{"compound": "tetragonal CoAg", "space_group": "P4/mmm, tetragonal", "method": "PBE", "density [g/cm³]": 9.532, "mean distance to the nearest neighbour [Å]": 2.681, "mean distance from Ag to its 12 nearest neighbours [Å]": 2.741, "mean distance from Co to its 12 nearest neighbours [Å]": 2.741}
{"compound": "rhombohedral AsP", "space_group": "R3m, rhombohedral", "method": "PBE+D3(BJ)", "density [g/cm³]": 4.815, "mean distance to the nearest neighbour [Å]": 2.426, "mean distance from As to its 3 nearest neighbours [Å]": 2.426, "mean distance from P to its 3 nearest neighbours [Å]": 2.426}
{"compound": "monoclinic HfSnO₄", "space_group": "C2/m, monoclinic", "method": "PBE", "density [g/cm³]": 6.986, "mean distance to the nearest neighbour [Å]": 2.068, "lattice constant a [Å]": 11.43, "lattice constant b [Å]": 3.993, "lattice constant c [Å]": 8.033, "β of the conventional cell [°]": 110.5}
{"compound": "orthorhombic Sc₃BiO₄Se₂", "space_group": "Amm2, orthorhombic", "method": "PBE", "density [g/cm³]": 5.798, "mean distance to the nearest neighbour [Å]": 2.309, "lattice constant a [Å]": 5.256, "lattice constant b [Å]": 5.252, "lattice constant c [Å]": 11.74, "mean distance from Bi to its 4 nearest neighbours [Å]": 2.346}
{"compound": "cubic Fe₃NiO₄", "space_group": "Pm3̄m, cubic", "method": "PBE", "density [g/cm³]": 6.089, "mean distance to the nearest neighbour [Å]": 2.147, "lattice constant a [Å]": 4.293, "mean distance from Fe to its 6 nearest neighbours [Å]": 2.147, "mean distance from Ni to its 6 nearest neighbours [Å]": 2.147}
{"compound": "cubic Mo₁₂CoPtAl₂", "space_group": "Fm3̄, cubic", "method": "PBE", "density [g/cm³]": 9.937, "mean distance to the nearest neighbour [Å]": 2.542, "lattice constant a [Å]": 9.918, "mean distance from Pt to its 12 nearest neighbours [Å]": 2.809, "mean distance from Co to its 12 nearest neighbours [Å]": 2.743}
{"compound": "orthorhombic CdZnSnO₄", "space_group": "Imma, orthorhombic", "method": "PBEsol", "density [g/cm³]": 6.774, "mean distance to the nearest neighbour [Å]": 2.033, "lattice constant a [Å]": 6.247, "lattice constant b [Å]": 6.386, "lattice constant c [Å]": 8.861, "mean distance from Cd to its 6 nearest neighbours [Å]": 2.258}
{"compound": "tetragonal KLiBi₂Al₂Ta₂O₁₂", "space_group": "I4mm, tetragonal", "method": "PBE", "density [g/cm³]": 7.278, "mean distance to the nearest neighbour [Å]": 2.040, "lattice constant a [Å]": 5.596, "lattice constant c [Å]": 15.62, "mean distance from K to its 12 nearest neighbours [Å]": 2.826, "mean distance from Li to its 12 nearest neighbours [Å]": 2.695}
{"compound": "tetragonal Li₃TlTeSe₂", "space_group": "P4/mmm, tetragonal", "method": "PBEsol", "density [g/cm³]": 4.677, "mean distance to the nearest neighbour [Å]": 2.791, "lattice constant a [Å]": 5.583, "lattice constant c [Å]": 5.818, "mean distance from Te to its 6 nearest neighbours [Å]": 2.831, "mean distance from Se to its 6 nearest neighbours [Å]": 2.831}
{"compound": "hexagonal HfFePb", "space_group": "P6̄2m, hexagonal", "method": "PBEsol", "density [g/cm³]": 13.29, "mean distance to the nearest neighbour [Å]": 2.670, "lattice constant a [Å]": 6.489, "lattice constant c [Å]": 4.539, "mean distance from Pb to its 9 nearest neighbours [Å]": 2.842}
{"compound": "LaScAlGaO6", "space_group": "R3", "method": "PBEsol", "density [g/cm³]": 5.799, "mean distance to the nearest neighbour [Å]": 1.981, "lattice constant a [Å]": 5.310, "lattice constant c [Å]": 13.25, "mean distance from Al to its 6 nearest neighbours [Å]": 1.919, "mean distance from Sc to its 6 nearest neighbours [Å]": 2.153}
{"compound": "hexagonal Fe₃Pt₃SbAs₂", "space_group": "P6̄2m, hexagonal", "method": "PBE", "density [g/cm³]": 12.03, "mean distance to the nearest neighbour [Å]": 2.594, "lattice constant a [Å]": 7.462, "lattice constant c [Å]": 2.932, "mean distance from As to its 11 nearest neighbours [Å]": 2.751, "mean distance from Sb to its 11 nearest neighbours [Å]": 2.813}